Calculated properties

## C (space group Fd-3m), Ti dopant on the C lattice site at the Shockley partial with 30° between its line and Burgers vector, Burgers vector 1/6⟨112⟩, line along ⟨110⟩, glide plane (111), core structure: glide set, with its core atoms paired along the line, one defect per 10.1 Å of line
r²SCAN results
remark: not checked against measurements
charge transition level ε(0/-1) at the dislocation core, relative to the bulk VBM: 3.22 eV
charge transition level ε(-1/-2) at the dislocation core, relative to the bulk VBM: 3.77 eV
Fermi level above the bulk VBM at which the defect in the bulk changes between charge states 0 and -1: 3.73 eV

## thermal ALD of Ru on Ru(10-15) with a Ru(EtCp)(dmpd) dose, an O2 dose and a H2 dose in sequence, doses: 10 Pa for 2 s then 100 Pa for 10 s then 100 Pa for 10 s, with 5 s purges, dmpd: 2,4-dimethylpentadienyl
a mean-field microkinetic model on rev-vdW-DF2 (worse than guessing on published processes) results
remark: this model missed its lab check; every site acts as a step edge in the model; the precursor already loosens a ligand as it lands; the model has no sink for the precursor's carbon, so any that stays limits growth; self-limited growth
net growth per cycle (GPC) of Ru at 200 °C: 1.4 atoms/nm²
net growth per cycle (GPC) of Ru at 300 °C: 1.4 atoms/nm²
net growth per cycle (GPC) of Ru at 400 °C: 1.3 atoms/nm²

## SiMe3(NMe2) adsorbed on hydroxylated tetragonal SrTiO3(001), SrO-ended, with 3.3 OH that bridge two Sr and 3.3 lattice OH per nm², molecular adsorbate, areal density 0.83 nm⁻²
r²SCAN+rVV10 results
remark: the real surface's reconstruction is left out; the surface is metastable, as it has a lower form; a bond of the surface opens
Bader charge on the adsorbate (net, positive for electron loss): -0.04 e
adsorption-induced vacuum level shift: -0.12 eV

## rocksalt MgO, Sc_Mg-V_Mg complex, charge +2, spin 3/2, about C2v symmetry, nucleus: O with 5 Mg at 2.09 to 2.20 Å, 2.97 Å from the atom with the most spin, mean of 2 alike
HSE results
smallest-magnitude principal value of the ¹⁷O hyperfine tensor: 10.8 MHz
¹⁷O A-tensor eigenvalue of intermediate magnitude: 13.1 MHz
¹⁷O A-tensor eigenvalue of largest magnitude: -67.3 MHz
core-polarisation term of the isotropic ¹⁷O HFCC: 23.7 MHz